crystal; case; method; remark; result
non-crystalline Si3N4 with 4.3 surface NH2 and 4.3 surface NH per square nanometer; "reaction [C5H7O2]* + Hf(NEtMe)4 → NEtMe* + [C5H7O2]Hf(NEtMe)3 (Hf(NEtMe)4 = tetrakis(ethylmethylamido)hafnium) at a full inhibitor layer of acetylacetone (enol) (bound by Hacac + NH2* → C5H7O2* + NH3; 3.4 per nm²), 1.16 nm² cell"; r2SCAN+rVV10; "not checked against measurements; from a constrained structure, not a true saddle; its edge-sharing tetrahedra may be unusually reactive; one patch of a glass that a learned potential made; other bonds change too; the slab has a lower form"; "apparent barrier (transition state vs. separated reactants) 4.98 eV; activation barrier from the adsorbed state 5.88 eV"
methylated amorphous SiO2 (a model of SiOCH), with 2.8 Si-CH3 and 1.4 OH per nm²; "reaction O-H* + Ta(NtBu)(NMe2)3 → O-Ta(NtBu)(NMe2)2* + HNMe2 (Ta(NtBu)(NMe2)3 = (tert-butylimido)tris(dimethylamido)tantalum) at a full inhibitor layer of (dimethylamino)trimethylsilane (bound by SiMe3(NMe2) + H* → SiC3H9* + C2H7N; 0.7 per nm²), 1.45 nm² cell"; r2SCAN+rVV10; "not checked against measurements; one patch of a glass that a learned potential made; the slab may have a lower form"; "apparent barrier (transition state vs. separated reactants) -0.29 eV; activation barrier from the adsorbed state 0.64 eV; reaction energy with the products still adsorbed, referenced to the separated reactants -1.34 eV; reaction energy from the separated reactants to the separated products -0.76 eV"